First-principles data

MgBi2Te4 in Fd-3m, #227 was studied in r²SCAN+rVV10, where its total magnetic moment per atom equals 0.0 μB per atom.
Nb5N8 in Cmm2, #35 was studied in r2SCAN, where its density equals 6.97 g/cm3, its ΔE vs. competing phases equals 151 meV/atom, its E_coh per atom equals 6.37 eV atom⁻¹ and its DOS at the Fermi level equals 0.23 per eV per atom.
Within r2SCAN, Nb12Ta6LiC15S6 in P-31m, #162 is found to have a K0 of 125 GPa.
Within r2SCAN, Co2FeB in Pnma, #62 is found to have a shear modulus μ of 112 GPa and an elastic modulus of 290 GPa.
Rh12InSb10Se13(10-11) surface in P3, #143 was studied in r²SCAN+rVV10, where its surface formation energy equals 1.1 J/m².
The (001) surface of Fe9Co2Cu in P4/mmm (slab: large) was studied in r2SCAN, where its H adsorption energy (r2SCAN) equals -0.32 eV, its N adsorption energy (r2SCAN) equals -1.46 eV and its hydrogen adsorption energy minus nitrogen adsorption energy with the r2SCAN meta-GGA functional equals 1.14 eV.
Within r²SCAN+rVV10, CsRbBa3IrTa3O13 in Amm2 is found to have a total magnetic moment per atom of 0.0 μB per atom.
Within r²SCAN+rVV10, PdLa32Te23 in I-4, #82 (spin-restricted) is found to have a density of 7.07 g/cm3, an E_coh per atom of 5.03 eV atom⁻¹ and a DOS at the Fermi level of 0.612 per eV per atom.
Within HSE06, apatite-type V3Ba5O12F is found to have a calculated minimum vertical gap between the valence and conduction bands of 5.70 eV and a calculated SOC-corrected band gap of 5.68 eV.
Within r2SCAN, bismuth antimonate in P-1, #2 is found to have a shear modulus μ of 59 GPa and an elastic modulus of 153 GPa.
Hf2Ga4Sc3NaN10 in P3m1, #156 was studied in r2SCAN, where its E_f equals -1.4 eV atom⁻¹.
Ni5B4 in P2_1/m, #11 was studied in revTPSS, where its E_f equals -0.3 eV atom⁻¹.
η2-AlCu(201) surface was studied in r2SCAN, where its WF equals 4.4 eV.
Mg5Ag4Na6Si5O20 in I-4, #82 was studied in HSE06, where its calculated band-gap energy equals 3.5 eV.
IrSr2LiO6 in I4/m, #87 was studied in r2SCAN, where its E_f equals -2.0 eV atom⁻¹.
Within r2SCAN, WKO3 in P6_3/mmc, #194 is found to have a density of 6.69 g/cm3, a ΔE vs. competing phases of 138 meV/atom, an E_coh per atom of 5.66 eV atom⁻¹ and a DOS at the Fermi level of 0.28 per eV per atom.
MoTbSr2O6 in C2/m, #12 was studied in r²SCAN+U, where its ΔG(*OH) equals -0.35 eV, its η_OER equals 1.80 V, its ΔG_O* − ΔG_OH* equals 0.46 eV and its abs(ΔG_O* − ΔG_OH* − 1.6 eV) equals 1.14 eV.
Within a learned potential, on a structure that the potential relaxed and DFT didn't, Ta6La7Te7 in P4/mmm, #123 is found to have an equilibrium volume V0 from ML force field relaxation only (no DFT relaxation) of 28.14 A^3/atom, a ΔEf with both energy and relaxation from an ML potential instead of DFT of -1.043 eV atom⁻¹ and an energy relative to competing phases from a machine-learning potential, on a geometry optimized with the potential but not with DFT of 199 meV/atom.
Within r2SCAN, TiLaSbO6(2-1-12) surface in P312, #149 is found to have a surface formation energy of 1.0 J/m².
Ni2SnSb in P-6m2 was studied in r²SCAN+rVV10, where its shear modulus μ equals 62 GPa and its elastic modulus equals 161 GPa.
Within RPBE, Fe7Mn2Si3(11-20) surface in P-3m1, #164 (remark: on (11−20), next to Fe and Mn) is found to have a dissociation barrier of adsorbed N2 (RPBE) of 1.34 eV, a DFT-RPBE N2 dissociation barrier starting from the gas-phase molecule of 0.80 eV and a transition-state energy ETS for dissociative adsorption of N2 with the RPBE functional of 0.80 eV.
Within r²SCAN+U+rVV10, spinel lithium molybdate is found to have a K0 of 77 GPa.
WMgN2 in R3m, #160 was studied in HSE06, where its calculated minimum vertical gap between the valence and conduction bands equals 2.57 eV, its calculated SOC-corrected band gap equals 1.56 eV, its density equals 10.12 g/cm3 and its ΔE vs. competing phases equals 40 meV/atom.
The (10-10) surface of Sc2Hf3B2C4 in P63/mmc was studied in r2SCAN, where its surface formation energy equals 2.7 J/m².
Within r2SCAN, Ir2RuCsAs3 in F222, #22 is found to have a calculated band-gap energy of 0.0 eV.
Within r2SCAN, iron in P2/m, #10 is found to have a total magnetic moment per atom of 2.7 μB per atom. Measurements on Fe (bcc ferrite (α)) find a saturation moment per atom of 2.22 μB.
CrB2O6(001) surface in P2_1, #4 was studied in HSE06, as a correction to r²SCAN+rVV10, where its IP (HSE06) equals 10.00 eV and its HSE06 electron affinity of the most stable surface equals 6.18 eV.
AlSm3O6(110) surface in Cmc2_1, #36 was studied in r²SCAN+rVV10 (remark: 4f levels left out), where its ionisation potential from a semi-local functional equals 5.27 eV and its depth of the conduction band minimum below the vacuum level in semilocal DFT equals 0.45 eV.
Within r2SCAN, TaHfSc2KN5(0001) surface in R3m, #160 is found to have a surface formation energy of 0.7 J/m².
LuZrN2 in Pmma was studied in PBEsol, where its shear modulus μ equals 161 GPa and its elastic modulus equals 390 GPa.
Li3RbCs3Te3 in P4/nmm, #129 was studied in r²SCAN+rVV10, where its cell volume per atom equals 39 A^3/atom.
Within r²SCAN+rVV10, Mg14GeTe16 in I-42m, #121 is found to have a cell volume per atom of 34 A^3/atom.